Crystal  Space group  System  Functional  Onset voltage of reduction relative to lithium [V]  Li capacity of the first reduction step [mAh/g]  Oxidation potential vs. Li metal [V]  Gravimetric capacity from lithium released in the initial oxidation step [mAh/g]
monoclinic HfLi₂O₃  C2/c  metal: Li, start: crystal  DFT-PBE  0.25  64  3.11  223